First-principles data

Q: What does PBEsol give for a Bi_In center in B2 RhIn (substituted fraction x = 1/16)?
A: The density of states N(E) averaged over approximately E_F ± 0.4 eV is 0.584 states/eV per atom.

Task: estimate the MACE-MPA-0 (machine-learned potential) result for the Zr-Ir-Cu compound ZrIrCu (Cmcm).
Answer: cell volume per atom 16.8 Å3/atom

Task: estimate the HSE06 result for a Sb_Zn center in mercury zinc sulfide (Hg3ZnS4) (P-43m) (substituted fraction x = 1/4) (remark: doubtful: it includes the strain energy of another functional's geometry).
Answer: ΔE_sub 3.36 eV

Q: What does r2SCAN give for Cs2N3Cl (P4/mbm)?
A: The enthalpy of formation is -0.90 eV per atom.